crystal & space group & system & functional & remark & result \\
\hline
Pb$_2$Bi & P6/mmm & - & RPBE+SOC & doubtful & near-Fermi-level density of states (DOS, window half-width ≈ 0.2 eV) 0.793 states/eV per atom; mean magnitude of the group velocity on the Fermi surface 6.846 10⁵ m/s \\
H2CdO2 & - & sheet, +2% biaxial strain in its plane & DFT (r2SCAN) & - & energy relative to the unstrained structure 3.043 meV/atom; avg. in-plane σ$_{2D}$ (tension > 0) 1.341 N/m \\